Simulation summary

## sublimation Ga2(C4H11N2)2(Me)4(s) → Ga2(C4H11N2)2(Me)4(g) (C4H11N2 has SMILES CC(C)(C)N[NH-]), molecular crystal, space group Pca21, 4 formula units per primitive cell, an ordered model of a disordered crystal
rev-vdW-DF2 results
remark: this method missed its lab check on differences between like compounds; this functional's sublimation energies depend on the pseudopotentials
sublimation energy excluding zero-point and thermal contributions: 120.3 kJ mol⁻¹
heat of sublimation at 298 K (approximated as static energy − 2RT): 115.4 kJ mol⁻¹
E(unrelaxed isolated molecule) − E(crystal per molecule): 123.5 kJ mol⁻¹
ΔE_relax (isolated molecule, crystal geometry → optimized geometry): -3.2 kJ mol⁻¹